Task: estimate the r²SCAN+rVV10//rev-vdW-DF2 result for Ru(CH₃CH)(a) → Ru(a) + CH₃CH(a) on the (0001) face of ruthenium (remark: this method puts whole depositions too far uphill).
Answer: reaction energy relative to isolated adsorbed species, without coadsorbate interactions -0.17 eV

Q: What does RPBE//rev-vdW-DF2 give for the reaction cyclo[CH(SiH2)CHCHCHCH]* → cyclo[CH(SiH)CHCHCHCH]* + H* on Si-terminated C49-TiSi2(021) (axes a < c < b) (remark: not checked against measurements)?
A: The reaction energy relative to isolated adsorbed species, without coadsorbate interactions is -0.62 eV.

Q: What does optB88-vdW//rev-vdW-DF2 give for the reaction Ir(MeCp)(chd)* + O* → Ir(cyclo[CH2CHCHCHCHCH])(MeCp)* + OH* on Ir(111) (chd: 1,3-cyclohexadiene) (remark: this method puts whole depositions too far uphill)?
A: The reaction energy relative to isolated adsorbed species, without coadsorbate interactions is -2.35 eV.

Q: What does rev-vdW-DF2 give for the CCN* → CN* + C* step on the tetragonal MoSi₂(112) surface with Si termination (remark: not checked against measurements; the surface itself rearranges)?
A: The reaction energy relative to isolated adsorbed species, without coadsorbate interactions is 1.03 eV.

Task: estimate the r²SCAN+rVV10 result for the reaction O-H* + Mo(MeCp)(CO)2(NO) → O-Mo(CO)2(NO)* + MeCpH (Mo(MeCp)(CO)2(NO) = dicarbonyl(methylcyclopentadienyl)(nitrosyl)molybdenum) at a full inhibitor layer of acetic acid (bound by AcOH + OH* → C2H3O2* + H2O; 5.4 per nm²), less one molecule per cell, on amorphous Al2O3 with 7.2 OH per nm² (1.11 nm² cell) (remark: not checked against measurements; one patch of a glass that a learned potential made; the reference layer relaxed to a lower form; the slab has a lower form).
Answer: reaction energy from the separated reactants to the adsorbed products 1.40 eV and E(separated products) − E(separated reactants) 1.98 eV

Task: estimate the r²SCAN+rVV10 result for the reaction Ta-O + HF → Ta-F + H-O of one molecule with one Ta-O bond in Ta₂O₅ in the amorphous state (site selected for a low-lying product state, Ta–O distance 1.89 Å, first shell of 6 O for the attacked Ta and 2 Ta for the leaving O, Ta–O–Ta = 151°) (remark: this method missed its lab check on reaction energies; a learned potential made the glass; other bonds change too; the search is unsure in glasses with a metal; the molecule splits at another bond first; the attacked bond doesn't fully break).
Answer: ΔE_rxn (vs. free molecule + empty glass, negative = favourable) -1.42 eV

Q: What does r²SCAN+rVV10//rev-vdW-DF2 give for the reaction Ti(HN(CH3)2)(N(CH3)2)2Cp(NH)* → Ti(N(CH3)2)2Cp(NH)* + HN(CH3)2* on N/Ti-terminated TiN(100) (remark: this method puts whole depositions too far uphill)?
A: The reaction energy relative to isolated adsorbed species, without coadsorbate interactions is -0.57 eV.

Task: estimate the r²SCAN+rVV10//rev-vdW-DF2 result for the reaction RhCl2* → RhCl* + Cl* on Rh(211) precovered with 5.6 CO per nm² (1.07 nm² cell) (remark: this method puts whole depositions too far uphill; the slab's lower magnetic state isn't used).
Answer: reaction energy relative to isolated adsorbed species, without coadsorbate interactions -0.04 eV

Q: What does r²SCAN+rVV10 give for the reaction [C6H5S]* + HfCp(NMe2)3 → NMe2* + [C6H5S]Hf(C5H5)(NMe2)2 (HfCp(NMe2)3 = (cyclopentadienyl)tris(dimethylamido)hafnium) at a full inhibitor layer of benzenethiol (bound by PhSH → C6H5S* + ½ H2; 5.4 per nm²), less one molecule per cell, on bare copper(111) (1.48 nm² supercell) (remark: not checked against measurements; a surface atom is drawn up, over an unknown barrier; the separated products may be too high)?
A: The E(separated products) − E(separated reactants) is 2.82 eV.

Task: estimate the PBE0-D3(BJ) on r²SCAN+rVV10 geometries result for the reaction Si-O + H2O → Si-OH + H-O of one molecule with one Si-O bond in low-density non-crystalline SiO₂ (lowest of all such bonds tested) (remark: the same calculation in r2SCAN+rVV10 missed its lab check on reaction energies; the glass is a bond-switching model).
Answer: ΔE_rxn (vs. free molecule + empty glass, negative = favourable) -0.56 eV

Q: What does r²SCAN+rVV10//rev-vdW-DF2 give for CH₃N(C)CH₂CN(CH)CH₃(ads) → CH₃N(C)CH₂CNCH₃(ads) + CH(ads) on Ni(111) (remark: not checked against measurements)?
A: The reaction energy relative to isolated adsorbed species, without coadsorbate interactions is -0.81 eV.

Task: estimate the r²SCAN+rVV10 result for the reaction Mo(cht)(CO)3 → Mo(cht)(CO)2* + CO* (Mo(cht)(CO)3 = tricarbonyl(cycloheptatriene)molybdenum) at a full inhibitor layer of trimethoxy(propyl)silane (bound by Si(nPr)(OMe)3 → SiC5H13O2* + CH2O* + ½ H2; 2.0 per nm²), less one molecule per cell, on bare molybdenum(110) (1.54 nm² supercell) (remark: not checked against measurements; the inhibitors move aside, over an unknown barrier).
Answer: reaction energy from the separated reactants to the adsorbed products -5.96 eV

Task: estimate the r²SCAN+rVV10 result for the reaction Ru(tmm)(CO)3 → RuC7H6O3* (in which the surface's Si-N bond parts; Ru(tmm)(CO)3 = tricarbonyl(trimethylenemethane)ruthenium) on a-Si₂N₂O with NH₂, OH and NH surface densities of 1.7, 3.4 and 3.4 nm⁻² (1.18 nm² supercell) (remark: not checked against measurements; its edge-sharing tetrahedra may be unusually reactive; one patch of a glass that a learned potential made; the slab has a lower form).
Answer: reaction energy from the separated reactants to the adsorbed products -0.68 eV

Q: What does r²SCAN+rVV10 give for the reaction N-H* + HfCl4 → N-HfCl3* + HCl at a full inhibitor layer of acetylacetone (enol) (bound by Hacac + NH2* → C5H7O2* + NH3; 3.4 per nm²) on amorphous Si3N4 with 4.3 NH2 and 4.3 NH per nm² (1.16 nm² cell) (remark: not checked against measurements; its edge-sharing tetrahedra may be unusually reactive; one patch of a glass that a learned potential made; the slab has a lower form)?
A: The E(separated products) − E(separated reactants) is 1.13 eV.

Task: estimate the RPBE//rev-vdW-DF2 result for the Al(C₂H₅)F₂* fragmentation step giving AlF₂* + C₂H₅* on a CoAl(110) slab with an Al/Co mixed termination (remark: this method puts whole depositions too far uphill).
Answer: reaction energy relative to isolated adsorbed species, without coadsorbate interactions 0.02 eV

Q: What does r²SCAN+rVV10 give for the reaction C2H5O* → C2H5* + O* at a full inhibitor layer of ethanol (bound by EtOH → C2H5O* + ½ H2; 6.7 per nm²) on bare tungsten(110) (1.48 nm² supercell) (remark: this method missed its lab check on layers' densities and losses; the products may lie far above their lowest places)?
A: The ΔE_rxn to the adsorbed products is -1.39 eV.

Q: What does r²SCAN+rVV10//rev-vdW-DF2 give for the surface reaction CO* → C* + O* over the Si-terminated (110) plane of Mo₅Si₃ (remark: not checked against measurements)?
A: The reaction energy relative to isolated adsorbed species, without coadsorbate interactions is -0.29 eV.

Q: What does r²SCAN+rVV10//rev-vdW-DF2 give for the surface reaction Al(CH₃CH(CH₂)CH₃)3Cl(ads) → Al(CH₃CH(CH₂)CH₃)2Cl(ads) + CH₃CH(CH₂)CH₃(ads) on IrAl(110) with mixed Al/Ir termination (remark: this method puts whole depositions too far uphill; a bond is so stretched that an adsorbate may be little more than its pieces; an adsorbate has partly split)?
A: The reaction energy relative to isolated adsorbed species, without coadsorbate interactions is -1.52 eV.

Task: estimate the rev-vdW-DF2//r²SCAN+rVV10 result for the reaction OH* + H2 → H* + H2O on Cu₂O(100) slab with 5.6 bridge-bonded OH per nm² (native Cu oxide model) (1.43 nm² supercell) (remark: not checked against measurements).
Answer: E(separated products) − E(separated reactants) 0.08 eV

Q: What does RPBE//r²SCAN+rVV10 give for the reaction H* + H* → H2(g) (recombinative desorption) at two neighbouring atoms of a step's edge (Si-H and Si-H) on H-terminated Si(001)-(2×1) with nonrebonded SB steps (4.73 nm² surface cell) (remark: not checked against measurements)?
A: The net reaction energy to the desorbed, separated products is 2.04 eV.

Task: estimate the optB88-vdW//rev-vdW-DF2 result for the reaction (Cp)* → cyclo[CCHCHCHCH]* + H* on Si-terminated PtSi(011) (axes b < a < c) (remark: not checked against measurements).
Answer: reaction energy relative to isolated adsorbed species, without coadsorbate interactions -0.17 eV

Task: estimate the rev-vdW-DF2 result for the reaction Al(MeCp)Cl* → AlCl* + (MeCp)* on Al/Sc-terminated Al3Sc(111) (remark: this method puts whole depositions too far uphill).
Answer: reaction energy relative to isolated adsorbed species, without coadsorbate interactions -0.55 eV

Task: estimate the RPBE//rev-vdW-DF2 result for the conversion of adsorbed NH₃ and adsorbed chlorine into adsorbed NH₂ and adsorbed HCl on Al/Ni-terminated NiAl(110) (remark: not checked against measurements).
Answer: reaction energy relative to isolated adsorbed species, without coadsorbate interactions 1.07 eV

Task: estimate the optB88-vdW//rev-vdW-DF2 result for the reaction Al(N(CH3)2)3* + CuCl* → Al(N(CH3)2)3Cl* + Cu* on Al-terminated θ-CuAl2(001) (remark: this method puts whole depositions too far uphill; the surface itself rearranges).
Answer: reaction energy relative to isolated adsorbed species, without coadsorbate interactions -0.38 eV